Simulation summary

1. Pb2ZrHfO6 (Pmm2), +2% equibiaxial strain in (001): HSE06@PBE calculated band gap 3.18 eV
2. tetragonal hafnium(IV) oxide: GW (G0W0@LDA) calculated band gap 6.51 eV [measured: HfO2 (phase not stated): band gap 6.0 eV]
3. Ge5Si (Imm2), +1% equibiaxial strain in (001): r²SCAN0 (remark: doubtful: the step to a band edge, which was taken from another method's bands, may not hold here) calculated band gap 1.64 eV
4. SrZrO3 (strontium zirconium trioxide) (Pm-3m), at the lattice parameters of SrRuO3: DFT (PBEsol) calculated band gap 3.52 eV
5. VMoSi4 (Cmmm): r2SCAN meta-GGA calculated band gap 0.00 eV
6. SnSi4CGe4 (R3m), pressure: 4 GPa: r2SCAN meta-GGA calculated band gap 0.00 eV
7. Mg2CrSeO8 (Amm2): HSE03 calculated band gap 3.57 eV
8. Y2Sc4GaN7 (R3m): DFT-LDA calculated band gap 0.16 eV